DFT results

H2* dissociation to 2 H* on Cp/Ru(10-15) at 2.4 Cp/nm², surface cell area 1.69 nm² by rev-vdW-DF2 (remark: this method missed its lab check on clean surfaces' barriers; the search may have missed a lower arrangement of the layer) -> activation barrier from the adsorbed reactant 0.01 eV, reverse activation barrier from the separately adsorbed products 0.66 eV, energy of the transition state relative to the gas-phase reactant -0.53 eV
the reaction NH3* → NH2* + H* on Si-terminated IrSi(011) (axes b < a < c) by rev-vdW-DF2 (remark: this method missed its lab check) -> activation barrier from the adsorbed reactant 0.73 eV, energy of the transition state relative to the gas-phase reactant -0.53 eV
the reaction AlCl2* → AlCl* + Cl* on Al-terminated θ-CuAl2(001) by optB88-vdW//rev-vdW-DF2 (remark: the same calculation in rev-vdW-DF2 missed its lab check) -> activation barrier from the adsorbed reactant 0.45 eV
elementary step CN* → C* + N* on CoSi(100) (Co/Si-terminated) by rev-vdW-DF2 (remark: this method missed its lab check) -> activation barrier from the adsorbed reactant 2.27 eV
the reaction SiCl3CH3* → CH3* + SiCl3* on Si-terminated HfSi(210) (axes b < c < a) by r2SCAN+rVV10//rev-vdW-DF2 (remark: the same calculation in rev-vdW-DF2 missed its lab check; only an estimate, as no saddle converged) -> activation barrier from the adsorbed reactant 1.01 eV, energy of the transition state relative to the gas-phase reactant 0.25 eV
reaction dmap* → CH3N(CH3)CH2C(CH3)O* + H* on Si-terminated NiSi2(111), dmap: 1-dimethylamino-2-propoxide by RPBE//rev-vdW-DF2 (remark: the barrier may be too low, as DFT didn't follow the whole path) -> activation barrier from the adsorbed reactant 1.60 eV
WCl5(ads) → WCl4(ads) + Cl(ads) on tetragonal WSi2(112) (Si termination, Si precoverage 14.5 nm⁻²), surface cell area 1.24 nm² by r2SCAN+rVV10//rev-vdW-DF2 (remark: the same calculation in rev-vdW-DF2 missed its lab check on clean surfaces' barriers; the search may have missed a lower arrangement of the layer) -> activation barrier from the adsorbed reactant 0.26 eV, energy of the transition state relative to the gas-phase reactant -2.98 eV, energy of the transition state less that on the clean surface, both relative to the gas 0.14 eV
Pt(CH2CHCH2)(a) → Pt(CH2CHCH)(a) + H(a) on the Pt(111) facet by RPBE//rev-vdW-DF2 (remark: the barrier may be too low, as DFT didn't follow the whole path) -> activation barrier from the adsorbed reactant 0.97 eV
breakdown of CCHCH(O)CHC already adsorbed on iridium (111) into CCHCHO* and CHC* by RPBE//rev-vdW-DF2 -> activation barrier from the adsorbed reactant 0.87 eV
CCO(a) → C2(a) + O(a) on the Rh(111) facet by rev-vdW-DF2 (remark: this method missed its lab check) -> activation barrier from the adsorbed reactant 2.68 eV
Al(C2H5)(CH3O)* → Al(C2H5)* + CH3O* on Al-terminated Al3Ta(110) by r2SCAN+rVV10//rev-vdW-DF2 (remark: the same calculation in rev-vdW-DF2 missed its lab check; the saddle has no imaginary mode on a rigid slab; the top lies below the separated reactants or products) -> activation barrier from the adsorbed reactant 0.62 eV
TaN(10-11) surface reaction Ta(NH3)I3* → Ta(NH2)I3* + H* (ε phase, N-terminated slab) by optB88-vdW//rev-vdW-DF2 (remark: the same calculation in rev-vdW-DF2 missed its lab check; further bonds break past the saddle) -> activation barrier from the adsorbed reactant 0.65 eV
dissociation step SiCl3N(CH3)2(a) → N(CH3)2(a) + SiCl3(a) on the Si-terminated (10-11) slab of hexagonal MoSi2 by optB88-vdW//rev-vdW-DF2 (remark: the same calculation in rev-vdW-DF2 missed its lab check) -> activation barrier from the adsorbed reactant 1.14 eV, energy of the transition state relative to the gas-phase reactant 0.34 eV
C2H2(a) → CHC(a) + H(a) on RhAl(110)-Al/Rh by rev-vdW-DF2 (remark: this method missed its lab check) -> activation barrier from the adsorbed reactant 1.49 eV, energy of the transition state relative to the gas-phase reactant -0.89 eV
breakdown of SiH2N(CH3)2 already adsorbed on tungsten (110) into N(CH3)2* and SiH2* by r2SCAN+rVV10//rev-vdW-DF2 (remark: the same calculation in rev-vdW-DF2 missed its lab check) -> activation barrier from the adsorbed reactant 0.39 eV
dissociation of adsorbed SiHCH2CHCH2 into adsorbed SiCH2CHCH2 and an adsorbed H atom on Si-terminated MnP-type RhSi(011) (axes b < a < c) by RPBE//rev-vdW-DF2 (remark: the saddle has no imaginary mode on a rigid slab) -> activation barrier from the adsorbed reactant 0.25 eV